Simulation summary

Na₃Sc₂AlSe₆ (C2/m); r²SCAN + spin-orbit coupling; spin-splitting energy ΔE (VB) 0.00 meV; k-linear spin-splitting coefficient of the valence band 0.00 eV Å; conduction band spin-splitting energy 0.00 meV; coefficient α of the linear-in-k spin splitting in the conduction band 0.00 eV Å